DFT results

GGA-PBE run on BaSrTiZrO₆ in Pmmm (remark: doubtful: it includes the strain energy of another functional's geometry) finished: formation energy referenced to the P4/mmm phases of Ba₂TiZrO₆ and Sr₂TiZrO₆ = 2.508 meV per atom